Calculated properties

Calculations on orthorhombic ZrGe7 in Pmma, #51 with r2SCAN meta-GGA yield an average volume per atom of 22.0 Å3/atom.